Sr2VMoO6 (Cmme) / r2SCAN+U shifted to the HSE06 gap / photon energy hν at the 10 per micron onset of direct absorption: 1.12 eV / ideal solar conversion efficiency of a 0.5 micron thick PV cell without phonon-assisted absorption: 18.9 %
double perovskite Ba2ZnUO6 / r2SCAN shifted to the HSE06 gap + SOC / photon energy hν at the 10 per micron onset of direct absorption: 4.92 eV / linear absorption coefficient (direct transitions, 589 nm): 0.00 per μm / ideal solar conversion efficiency of a 0.5 micron thick PV cell without phonon-assisted absorption: 0.5 %
Cs2NaAsCl6 (Fm-3m) / r2SCAN+rVV10 shifted to the HSE06 gap / photon energy hν at the 10 per micron onset of direct absorption: 4.22 eV / linear absorption coefficient (direct transitions, 589 nm): 0.00 per μm / ideal solar conversion efficiency of a 0.5 micron thick PV cell without phonon-assisted absorption: 0.0 %
NH4F (ammonium fluoride) (P-43m) / r2SCAN+rVV10 shifted to the HSE06 gap / photon energy hν at the 10 per micron onset of direct absorption: 9.47 eV / linear absorption coefficient (direct transitions, 589 nm): 0.00 per μm / ideal solar conversion efficiency of a 0.5 micron thick PV cell without phonon-assisted absorption: 0.0 %
K2LiCuF6 (Fm-3m) / r2SCAN shifted to the HSE06 gap / photon energy hν at the 10 per micron onset of direct absorption: 4.29 eV / linear absorption coefficient (direct transitions, 589 nm): 0.00 per μm / ideal solar conversion efficiency of a 0.5 micron thick PV cell without phonon-assisted absorption: 0.0 %
Rb2InWF6 (Fm-3m) / r2SCAN+U shifted to the HSE06 gap / photon energy hν at the 10 per micron onset of direct absorption: 3.66 eV / linear absorption coefficient (direct transitions, 589 nm): 0.00 per μm / ideal solar conversion efficiency of a 0.5 micron thick PV cell without phonon-assisted absorption: 2.4 %
Li3Sr2IrO6 (P-1) / r2SCAN shifted to the HSE06 gap / photon energy hν at the 10 per micron onset of direct absorption: 1.93 eV / ideal solar conversion efficiency of a 0.5 micron thick PV cell without phonon-assisted absorption: 17.0 %
Li10B14O25Br2 (F23) / r2SCAN shifted to the HSE06 gap / photon energy hν at the 10 per micron onset of direct absorption: 9.36 eV / linear absorption coefficient (direct transitions, 589 nm): 0.00 per μm / ideal solar conversion efficiency of a 0.5 micron thick PV cell without phonon-assisted absorption: 0.0 %
YF3 (yttrium(III) fluoride) (Pm-3m) / r2SCAN shifted to the HSE06 gap / photon energy hν at the 10 per micron onset of direct absorption: 10.50 eV / linear absorption coefficient (direct transitions, 589 nm): 0.00 per μm / ideal solar conversion efficiency of a 0.5 micron thick PV cell without phonon-assisted absorption: 0.0 %
C32H36Br2N4 (P-1) / r2SCAN+rVV10 shifted to the HSE06 gap / photon energy hν at the 10 per micron onset of direct absorption: 1.71 eV / ideal solar conversion efficiency of a 0.5 micron thick PV cell without phonon-assisted absorption: 26.4 %
Ca4Mg4Fe3H22 (P-43m) / r2SCAN shifted to the HSE06 gap / photon energy hν at the 10 per micron onset of direct absorption: 5.72 eV / linear absorption coefficient (direct transitions, 589 nm): 0.00 per μm / ideal solar conversion efficiency of a 0.5 micron thick PV cell without phonon-assisted absorption: 0.0 %
ZnTiF6 (zinc fluorotitanate) (Fm-3m) / r2SCAN shifted to the HSE06 gap / photon energy hν at the 10 per micron onset of direct absorption: 7.52 eV / linear absorption coefficient (direct transitions, 589 nm): 0.00 per μm / ideal solar conversion efficiency of a 0.5 micron thick PV cell without phonon-assisted absorption: 0.0 %
Rb2CaNiF6 (Fm-3m) / r2SCAN+U shifted to the HSE06 gap / photon energy hν at the 10 per micron onset of direct absorption: 8.33 eV / linear absorption coefficient (direct transitions, 589 nm): 0.00 per μm / ideal solar conversion efficiency of a 0.5 micron thick PV cell without phonon-assisted absorption: 0.0 %
Rb2UZrO6 (Fm-3m) / r2SCAN shifted to the HSE06 gap + SOC / photon energy hν at the 10 per micron onset of direct absorption: 4.35 eV / linear absorption coefficient (direct transitions, 589 nm): 0.00 per μm / ideal solar conversion efficiency of a 0.5 micron thick PV cell without phonon-assisted absorption: 1.0 %
double perovskite NaBa2IO6 / r2SCAN shifted to the HSE06 gap / photon energy hν at the 10 per micron onset of direct absorption: 5.88 eV / linear absorption coefficient (direct transitions, 589 nm): 0.00 per μm / ideal solar conversion efficiency of a 0.5 micron thick PV cell without phonon-assisted absorption: 0.0 %
Ba2LaAuO6 (Fm-3m) / r2SCAN shifted to the HSE06 gap / photon energy hν at the 10 per micron onset of direct absorption: 4.02 eV / linear absorption coefficient (direct transitions, 589 nm): 0.00 per μm / ideal solar conversion efficiency of a 0.5 micron thick PV cell without phonon-assisted absorption: 0.4 %